Calculated properties

BaLaNiAsO6 in Cm; PBEsol; average volume per atom 11.9 Å^3/atom
tantalum disulfide, two-dimensional (2D) nanosheet, -2.4% in-plane uniaxial strain perpendicular to the shortest lattice vector; WC; E_vac − EF 6.02 eV